Calculated properties

* monoclinic Pb3S2I2(001) slab (space group C2/m, #12), 16.2 Å thin film: HLE17 EA 4.53 eV
* monoclinic TlNa2As(010) slab (space group P2_1/m, #11), 6.8 Å thin film: HISS+SOC theoretical direct gap E_g,dir 1.201 eV